Calculations on the etch step (*Ge)2GeBr2 + H2O(g) → (*Ge)GeBr2(OH) + *GeH (H2O breaking the Ge-Ge back bond; once the site has reacted with 1 Br2) on Ge(111) whose top-layer Ge atoms each carry one Br (1.25 nm² surface cell) with r2SCAN+rVV10 (remark: an adsorbed atom starts beneath the surface; includes the strain of a crowded layer; other bonds change too; the saddle covers only a later part of the step) yield a zero-point energy (ZPE) contribution to the barrier height, relative to the path's starting point of -0.13 eV and a ZPE correction to the transition-state energy (vs. separated reactants) of -0.09 eV. Calculations on the etch step (*Ge)SiCl3 + *Si-Cl → *Ge-*Si + SiCl4(g), where the two that stay were already bonded before the step (SiCl4 leaving, with a neighbour's Cl; once the site has reacted with 2 Cl2; Ge in place of two of the site's Si neighbours) on Si(100)-(2×1) passivated with one Cl per dimer atom (two per dimer) (1.18 nm² surface cell) with r2SCAN+rVV10 (remark: includes the strain of a crowded layer) yield a ΔE_ZPE for the activation barrier of -0.03 eV and a zero-point contribution to ΔE_rxn to the separated products of -0.03 eV. With r2SCAN+rVV10, we obtain for the reaction O-AlEt2* + H2O2 → O-AlEt(OOH)* + C2H6 (co-reactant's ligand exchange; following O-H* + AlEt3 → O-AlEt2* + C2H6; the grafted Al is bonded to one O and one OH of the surface) on α-cristobalite SiO₂(101) at a hydroxyl coverage of 4.9 nm⁻² (one OH per silanol Si) (1.63 nm² supercell) a ZPE correction to the activation energy relative to the adsorbed state of -0.14 eV, a ZPE correction to the TS energy (relative to separated reactants) of -0.06 eV and a change in zero-point energy from isolated reactants to isolated products of 0.03 eV. With r2SCAN+rVV10, we obtain for the reaction Si2H6(g) → SiH3* + SiH3* (dissociative adsorption; SiH3 goes to the Sb atom and SiH3 to the Al atom) at two bonded surface atoms (bare Al and bare Sb) on clean AlSb(110) (1.61 nm² cell) a ZPE correction to the activation barrier, relative to the adsorbed state of -0.04 eV, a ZPE correction to the transition state energy, referenced to the separated reactants of -0.01 eV, a change in the pre-reaction adsorption energy on including ZPE of 0.03 eV and a zero-point vibrational energy (ZPVE) correction to the reaction energy of the product relative to the separated reactants of 0.01 eV. Calculations on the ligand transfer O* + SO2Cl2 → O-SO2Cl* + Cl*, which hands Cl to a top W atom (originally bonded to 5 O) on adsorbate-free m-WO₃(001) (1.08 nm² surface cell) with r2SCAN+rVV10 yield a ZPE correction to the activation energy from the adsorbed state of -0.03 eV, a ZPE correction to the transition-state energy (vs. separated reactants) of 0.00 eV, a ZPE contribution to the adsorption energy of the unreacted adsorbed state of 0.03 eV and a zero-point vibrational energy correction to the reaction energy, separated reactants to product of 0.07 eV. Calculations on the etch step *Hf + *OH + HBr(g) → *Hf-Br + H2O(g) (HBr turning OH into H2O) on aminated monoclinic HfO₂(001) with bridging NH₂ at 3.8 per nm² and bridging OH at 3.8 per nm² (1.06 nm² surface cell) with r2SCAN+rVV10 (remark: the path doesn't form the gaseous product; the surface is metastable, as it has a lower form) yield a ZPE correction to the activation energy from the adsorbed state of -0.04 eV and a ZPE correction to the transition-state energy (vs. separated reactants) of 0.01 eV. Calculations on the reaction CH3* + H* → CH4(g) (recombinative desorption) at neighbouring atoms of two dimers in one row (Ge-CH3 and Sn-H) on otherwise clean Ge(001)-2×1 (2.56 nm² cell) with r2SCAN+rVV10 yield a zero-point vibrational energy correction to the barrier height of -0.08 eV and a ZPE(separated products) − ZPE(initial state) of 0.04 eV. Calculations on the ligand transfer F* + SiBr4 → Br* + SiFBr3, which hands Br to a top Zn atom (originally bonded to 5 F) on ZnF₂(110) surface (1.65 nm² surface cell) with r2SCAN+rVV10 yield a ZPE correction to the activation energy from the adsorbed state of -0.02 eV, a ZPE correction to the transition-state energy (vs. separated reactants) of -0.01 eV, a ZPE contribution to the adsorption energy of the unreacted adsorbed state of 0.01 eV and a zero-point vibrational energy correction to the overall reaction energy, separated reactants to separated products of 0.01 eV. With r2SCAN+rVV10, we obtain for the reaction O-H* + O-HfCl3* → (O)2HfCl2* + HCl (later ligand exchange; following O-H* + HfCl4 → O-HfCl3* + HCl; the grafted Hf is bonded to two O and one OH of the surface) on amorphous Ta2O5 with 4.7 OH per nm² (1.27 nm² cell) (remark: one patch of a glass that a learned potential made) a zero-point vibrational energy correction to the barrier height of -0.12 eV. Calculations on the reaction Ga(C2H5)3(g) + NH2* → NH(Ga(C2H5)2)* + C2H6(g) (exchange with a surface group; the two bonds swap partners) at a surface Al atom on H-passivated AlN(0001), except at the reaction site (three-quarters of the surface atoms H-terminated, an adjacent Al among them, A = 1.00 nm² per cell) with r2SCAN+rVV10 (remark: the saddle covers only a later part of the step; the saddle may be that of another motion; the surface rearranged as it relaxed) yield a ZPE correction to the forward barrier from an intermediate of -0.17 eV and a ZPE correction to the transition state energy, referenced to the separated reactants of -0.01 eV. With r2SCAN+rVV10, we obtain for the reaction N-H* + LaCp3 → N-La(C5H5)2* + CpH (first ligand exchange) on β-phase Si₃N₄(0001) at coverages of 6.0 NH₂ nm⁻² and 6.0 NH nm⁻² (1.50 nm² supercell) a ZPE correction to the activation energy relative to the adsorbed state of -0.17 eV, a ZPE correction to the TS energy (relative to separated reactants) of -0.14 eV, a vibrational zero-point contribution to the adsorption energy ΔE_ads in the pre-reaction complex of 0.03 eV and a change in zero-point energy from isolated reactants to isolated products of -0.06 eV. With r2SCAN+rVV10, we obtain for the reaction O-H* + SiMeCl3 → O-SiMeCl2* + HCl (first ligand exchange) on hydroxylated α-Al2O3(0001), with 15.3 bridging OH per nm² (1.37 nm² cell) a ZPE correction to the activation energy relative to the adsorbed state of -0.02 eV, a ZPE correction to the TS energy (relative to separated reactants) of 0.00 eV, a vibrational zero-point contribution to the adsorption energy ΔE_ads in the pre-reaction complex of 0.02 eV and a change in zero-point energy from isolated reactants to isolated products of -0.11 eV. Calculations on the reaction N2H4(g) → N2H3* + H* (dissociative adsorption; N2H3 goes to the Ga atom and H to the N atom) at two top atoms that face each other across a trough (bare Ga and bare N) on adsorbate-free GaN(101̄0) (1.32 nm² surface cell) with r2SCAN+rVV10 yield a ZPE correction to the activation barrier, relative to the adsorbed state of -0.13 eV, a ZPE correction to the transition state energy, referenced to the separated reactants of -0.04 eV, a change in the pre-reaction adsorption energy on including ZPE of 0.08 eV and a zero-point vibrational energy (ZPVE) correction to the reaction energy of the product relative to the separated reactants of 0.07 eV. Calculations on the etch step CH3F(g) → CH3 (on 1 S) + F (on 1 Zn) (CH3F breaking its C-F bond) on sphalerite-type ZnS(110), clean surface (1.22 nm² surface cell) with r2SCAN+rVV10 yield a ZPE correction to the activation energy from the adsorbed state of -0.03 eV, a ZPE correction to the transition-state energy (vs. separated reactants) of 0.01 eV, a ZPE contribution to the adsorption energy of the unreacted adsorbed state of 0.04 eV and a zero-point vibrational energy correction to the reaction energy, separated reactants to product of 0.01 eV. Calculations on the reaction N-Ti(NEtMe)3* + NH3 → N-Ti(NH2)(NEtMe)2* + HNEtMe (co-reactant's ligand exchange; following N-H* + Ti(NEtMe)4 → N-Ti(NEtMe)3* + HNEtMe; the grafted Ti is bonded to one N of the surface) on TiN(111), with a full layer of NH in the places of the next N (0.93 nm² cell) with r2SCAN+rVV10 yield a ZPE correction to the activation barrier, relative to the adsorbed state of -0.04 eV, a ZPE correction to the transition state energy, referenced to the separated reactants of 0.01 eV, a change in the pre-reaction adsorption energy on including ZPE of 0.05 eV and a zero-point vibrational energy (ZPVE) correction to the reaction energy between separated reactants and separated products of 0.08 eV. Calculations on the reaction Al(CH3)2* → AlCH3* + CH3* (decomposition of an adsorbed fragment; the group's CH3 moves to a surface In atom that is bonded to its site, and its Al atom bonds to a surface P atom that is two bonds from its site) at two bonded surface atoms (In-CH3 and P-Al(CH3)2) on otherwise adsorbate-free InP(110) surface (1.47 nm² surface cell) with r2SCAN+rVV10 (remark: the surface rearranged as it relaxed) yield a zero-point-energy correction to the energy barrier from the initial state of the path of -0.01 eV.